First-principles data

InAlP2 in P-4m2, +1.5% biaxial strain in the (110) plane by HSE06 hybrid DFT => calculated band gap 2.11 eV [experiment: Al0.5In0.5P (alloy, F-43m): smallest direct gap = 2.61 eV (film, 6e+17 carriers per cm³, p-type cladding layer in laser structure, photoreflectance)]